| Crystal | Method | Remark | Valence band offset E_v(bottom layer) − E_v(top layer) [eV] |
|---|---|---|---|
| PdSe2 on HfSe2 | r2SCAN+rVV10 with HSE06 band edges | this method failed a lab check: barrier for holes | 0.109 |